Calculated properties

Task: estimate the r2SCAN result for a Zn atom (bonded to 4 O; 3.20 Å from the defect) at an O vacancy holding one H (charge +1; as H on metal; the missing O was bonded to 1 In and 2 Ga; nearest metals Ga at 1.8 Å, Ga at 2.0 Å, In at 2.5 Å, In at 3.2 Å and Zn at 3.2 Å) in a-InGaZnO4 model prepared by cooling at 270 K/ps (remark: not checked against measurements; a learned potential made the glass; includes a lasting rearrangement of the glass; without the cell's charged background, about 0.2 eV higher per unit of positive charge; with the core hole its sign may differ).
Answer: initial-state chemical shift of the Zn 1s binding energy from its mean in the defect-free film 0.70 eV and defect-induced initial-state shift in the Zn 1s binding energy of the same atom 0.97 eV